Computed values

the gas-phase reaction TaCl4(NEt2) → TaHCl4 + EtN=CHMe | r2SCAN-D4//PBE0-D3(BJ) (remark: not checked against measurements; the saddle lies below the separated products) | HTS − H_reactants at 298 K, single step 174.1 kJ/mol
reaction MoOCl4* + SiH3* → MoOCl3* + SiH3Cl* on Mo/Si-terminated tetragonal MoSi2(110) | RPBE//rev-vdW-DF2 (remark: the barrier may be too low, as DFT didn't follow the whole path) | transition-state energy relative to the separately adsorbed reactants 0.34 eV
the gas-phase reaction GeCl2(SMe2) → GeCl2 + Me2S | PBE0-D3(BJ) (remark: not checked against measurements) | bond dissociation enthalpy, ΔH_298 85.9 kJ/mol | reaction entropy ΔSr (298 K, 1 bar) 153 J/(mol K)
ordered Hf0.5Zr0.5O2 in Pc, no. 7, zirconium vacancy (VZr), polar orthorhombic phase, Hf and Zr in alternate (001) planes, charge -3, spin 1/2, about C1 symmetry, nucleus: Zr with 7 O at 2.01 to 2.28 Å, 2.13 Å from the atom with the most spin | r2SCAN on HSE06 geometries (remark: this charge is never the stable one) | ⁹¹Zr quadrupole coupling constant CQ 28.8 MHz | integrated spin magnetization in the atom's Voronoi volume -0.013 electrons
CsCl-type IrAl(110) / Si-terminated fluorite NiSi2(111) junction, listed from the bottom up, strained by up to 1.6%, each crystal's close-packed rows turned from the last one's by 9° | r2SCAN + Landauer transport (remark: this method missed its lab check on sharp joins of pure metals; an idealized interface) | resistance–area product (RA) 6.15 fΩ m² | avg. electron reflectance as seen from the bottom IrAl side 62.7 % | average reflection probability of electrons arriving from the overlying NiSi2 79.5 % | Landauer G/A 0.1156 ×10¹⁵ S/m²
gas-phase dissociative electron attachment e⁻ + GeH2(iBu) → GeH2 + iBu⁻ | ωB97M-V//ωB97X-D3(BJ) (remark: not checked against measurements) | thermodynamic threshold (T = 0 K) 1.93 eV
amorphous mixed oxide of indium, gallium and zinc in the atomic proportions 1:3:6, O atom (bonded to 1 In, 1 Ga and 1 Zn; 3.44 Å from the defect) at interstitial H (charge -1; as H on metal; nearest metals Ga at 1.6 Å, In at 2.4 Å, Zn at 2.9 Å, Ga at 2.9 Å and Ga at 3.0 Å) | r2SCAN (remark: not checked against measurements; a learned potential made the glass; usually not the lowest form at this charge; without the cell's charged background, about 0.2 eV higher per unit of positive charge; with the core hole its sign may differ) | initial-state chemical shift of the O 1s binding energy from its mean in the defect-free film 0.06 eV | initial-state O 1s core-level binding energy shift relative to the same atom in the defect-free structure 0.04 eV
a vacancy of O at the 180° domain wall on (100) in polar orthorhombic (Pca21) HfO2, with the tetragonal pattern reversed and the polar layers in register, charge +2, defect at (0.25, 0.25, 0.25) of the non-polar parent's cell, 4-fold O site, one defect per 51 Å² of wall, wall moving with oxygen crossing the cation plane | HSE06 on r2SCAN+rVV10 geometries (remark: not checked against measurements; the wall slides freely from some places; uncorrected for its images' field, which can attract the wall) | overall DW propagation barrier across the defect site (easier direction) 0.602 eV | overall migration barrier of the domain wall past the defect in the harder direction 0.610 eV
SiF2I adsorbed on Si-terminated ZrSi2(021) (axes c < a < b) | RPBE//rev-vdW-DF2 (remark: the same calculation in rev-vdW-DF2 missed its lab check) | formation energy w.r.t. HF(g) + SiH4(g) + HI(g) + H2(g) -3.16 eV
ZrMoSi (zirconium molybdenum silicide) in Pnma, no. 62, r2SCAN-optimized geometry with lattice parameters b < a < c | r2SCAN with spin–orbit coupling + Boltzmann transport with a constant mean free path (remark: the same calculation in r2SCAN missed its lab check) | apparent carrier conc. n_Hall at 295 K (from magnitude of avg. RH) 7.52 ×10²² cm⁻³ | ratio of Hall mobility to mean free path (in nm) at 295 K 0.372 cm²/(V s)
bare Mo(110), reaction GaMe3 → GaMe2* + Me* (dissociative adsorption), 1.12 nm² cell | transition-state theory on r2SCAN+rVV10 (remark: this method missed its lab check on barriers) | log10[k(100 °C)/s⁻¹], starting from the adsorbed state 11.6 | log10[k(200 °C)/s⁻¹], starting from the adsorbed state 11.9 | log10[k(300 °C)/s⁻¹], starting from the adsorbed state 12.2
the aqueous cleavage of the Ga-O bond of Ga(OH)2(H2O)-OGa(OH)2(H2O) (a cluster model of Ga2O3) by HBr, 3 further explicit waters, etchant at 1 mol/L, its parts already together, a path on which the metal first binds the new group | ωB97M-V/SMD//B3LYP-D4 (remark: this method missed its lab check; in ωB97M-V/SMD it lies below a neighboring minimum, so is no barrier from that side; includes the metal's uptake of water; the metal may hold too few waters; forms with a further bridge, which can be much lower, were left out) | Gibbs free energy change at 25 °C from the separated reactants to transition state 1 (Ga-Br bond-forming step) -20.2 kJ/mol
gas-phase dissociation ZrCl3(OPh) → ZrCl3 + OPh | B2GP-PLYP-D3(BJ)//ωB97X-D3(BJ) (remark: not checked against measurements; spin-contaminated) | bond cleavage energy at 0 K 4.53 eV
HCN adsorbed on Si/Ti-terminated Ti5Si3(0001) | detailed balance with unit sticking on r2SCAN+rVV10//rev-vdW-DF2 (remark: the same calculation in rev-vdW-DF2 missed its lab check on binding energies; run without spin, with rev-vdW-DF2's change with spin added; the program warned about an electronic state) | lg(k_des/s⁻¹) at T = 200 °C -29.2 | lg(k_des/s⁻¹) at T = 300 °C -21.1 | lg(k_des/s⁻¹) at T = 400 °C -15.4
(2×1) Si(100) with one chlorine atom chemisorbed on each atom of the surface dimers, etch step (*Si)2(*SiCl)SiCl → the surface without it + SiCl2(g) (SiCl2 leaving, with its neighbour's Cl; biaxially strained by -2%), simulation box with 1.14 nm² in-plane area | HSE06-D3(BJ)//r2SCAN+rVV10 (remark: not checked against measurements; for the first to leave a perfect terrace; the product is barely a minimum) | reaction energy (to the adsorbed products, before desorption) 4.83 eV
nitrogen-on-oxygen substitutional defect in InGaZnO4 (amorphous, 3 K/ps cooling), mean across sites | HSE06 (remark: a learned potential made the glass; not checked against measurements, and a related check on crystals missed) | (-1/+1) level relative to the valence band maximum 1.65 eV
tetragonal (P42/nmc) ZrO2 with Si on 6.25% of the cation sites, clamped to the polar phase's (001) plane at -3% biaxial strain, in its own lowest orientation, one quasi-random Zr30Si2O64 cell | r2SCAN+rVV10 (remark: the tetragonal cell is distorted, and is tetragonal only on average) | density 5.972 g/cm³ | effective polar phonon frequency ω_eff 281 cm-1
NiSi (nickel silicide) in Pnma, no. 62, isostructural with MnP, axes chosen so that b < a < c, one-dimensional strain normal to (100), lateral dimensions held constant | RPBE (remark: not well converged with the k-mesh, so an early peak may not be real) | true stress at 18% elongation 24.5 GPa | true stress at 21% elongation 24.9 GPa | true stress at 24% elongation 24.4 GPa
hydrogen-terminated Si(001)-2×1 surface with one antimony atom on the nearest equivalent top-layer site that is not bonded to the reacting site, reaction H* + H* → H2(g) (recombinative desorption) at the two atoms of one dimer (Si-H and Si-H), H-free Sb, 2.36 nm² cell | r2SCAN+rVV10 (remark: not checked against measurements) | E_rxn to fully separated products 2.22 eV | energy of reaction to the adsorbed products (desorption not included) 2.17 eV | product desorption energy 0.05 eV
ion-pair production in the gas phase (e + Ir(CO)2 → CO⁺ + Ir(CO)⁻ + e) | r2SCAN-D4//ωB97X-D3(BJ) (remark: not checked against measurements; includes a large, rough spin-orbit shift) | thermodynamic threshold (T = 0 K) 14.82 eV
wurtzite Ga0.75Sc0.25N with Lu on 4.17% of the cation sites, stress-free, one quasi-random Ga34Sc12Lu2N48 cell | r2SCAN+rVV10 | average QTAIM atomic charge of Ga 1.64 e | average QTAIM atomic charge of Sc 1.89 e | average QTAIM atomic charge of Lu 1.95 e | average QTAIM atomic charge of N -1.72 e
AlSb in F-43m, interstitial Zn | r2SCAN+rVV10 with HSE06 band edges (remark: a charge may not be stable; a lower state may be missing; spin-orbit coupling matters here, and is left out) | (+1/+2) level relative to the valence band maximum 0.20 eV | (+1/+2) level's depth below the conduction band minimum 1.56 eV
Fe3Al2Si4 (iron aluminum silicide) in Cmcm, no. 63, r²SCAN geometry, a < c < b setting | LAK | ρλ along the a axis at constant λ 9.69 ×10⁻¹⁶ Ω m² | ρ₀λ product along b (constant mean free path approximation) 227 ×10⁻¹⁶ Ω m² | resistivity–mean free path product for transport along c, constant-λ approximation 226 ×10⁻¹⁶ Ω m² | resistivity × mean free path (constant MFP, based on direction-averaged conductivity) 26.8 ×10⁻¹⁶ Ω m²
zinc-blende GaP in F-43m, no. 216, hydrogen in an interstitial position (H_i), charge 0, spin 1/2, about C3v symmetry, nucleus: Ga with 4 P at 2.37 to 2.63 Å, with the most spin | HSE06 (remark: this charge is never the stable one) | integrated spin magnetization in the atom's Voronoi volume 0.271 electrons | s-projected spin magnetization within the atom's PAW sphere 0.091 electrons | p-orbital spin population in the atom's PAW sphere 0.160 electrons | atomic d spin population ρd (PAW sphere) 0.002 electrons